With DFT (PBEsol), we obtain for AuAgSn4 (P4/mmm) a density of states N(E) averaged over approximately EF ± 0.4 eV of 0.466 states/eV per atom and a max. Γ phonon freq. (computed cell) of 141.5 1/cm.
With r2SCAN meta-GGA, we obtain for TaMoGe2Si2 (Amm2) an atomic volume of 15 A^3/atom.
Calculations on Pd7Ni (No. 225) with DFT (PBEsol) (remark: without LO-TO splitting) yield a top zone-centre optical mode of 253 1/cm.
With PET-OMAD-S (machine-learned potential), we obtain for LaYGaAl (No. 216) a Voigt–Reuss–Hill shear modulus of 22.31 GPa, a Young's modulus (Voigt–Reuss–Hill average) of 59.49 GPa, a stiffness matrix element C11 of 69.19 GPa, a stiffness matrix element C12 of 54.47 GPa, a stiffness matrix element C44 of 44.86 GPa and a νH of 0.333.
Calculations on ScZr4Tl (No. 65) with DFT (PBEsol) yield an atomic volume of 22 A^3/atom.
Calculations on CsRbHCl (No. 160) with DFT (PBEsol) (remark: doubtful) yield a directionally averaged hole effective mass (harmonic mean) of 5.083 m₀.
With r2SCAN meta-GGA, we obtain for W4AlC2As (No. 187) an E_form of 0.1 eV/atom.
Calculations on alpha-SnO (P4/nmm) with r2SCAN+D3(BJ) yield a lowest zone-center optical phonon frequency (negative if imaginary) of 116.3 1/cm.